| formula | case | theory | remark | BE(O 1s) relative to E_vac of the surface prior to adsorption (single-line experimental calibration) [eV] | ΔE_B(O 1s) relative to the substrate line [eV] | initial-state contribution to the substrate-referenced oxygen 1s binding-energy shift [eV] | O 1s XPS shift due to final-state effects, measured from the substrate's own peak [eV] |
|---|---|---|---|---|---|---|---|
| (1̄11)-oriented monoclinic HfO₂ after surface hydroxylation (2.3 × 10¹⁴ terminal and 2.3 × 10¹⁴ bridging OH groups/cm²) | surface O atom (bonded to Hf, and to Hf of the adsorbate; accepting an H bond from O; level with the adsorbate-free surface's top heavy atom) beside the adsorbed product of the step O-Hf(C5H5)(NMe2)2* + O → O-Hf(C5H5)(NMe2)(NMeCH2)* + OH (earlier: HfCp(NMe2)3 binds at O-H and loses NMe2 as HNMe2), surface coverage 0.76 nm⁻² | r2SCAN ΔSCF on r2SCAN+rVV10 geometries | its lab check passed, but had no case like this; the product may have lower forms | 534.64 | -0.57 | -0.54 | -0.03 |